When Zr on Hf's site in monoclinic HfO2 in P21/c (charge -1, spin 1/2, about C1 symmetry, nucleus: Hf with 7 O at 2.03 to 2.24 Å, 3.34 Å from the atom with the most spin) is calculated with DFT-HSE06 (remark: hardly checked against measurements for such a metal; the orbital term is left out, and may be large; the isotropic part lacks core polarization), the Hf-177 isotropic HFCC is -8.16 MHz and the b(¹⁷⁷Hf) in A∥ = a + 2b is 1.33 MHz.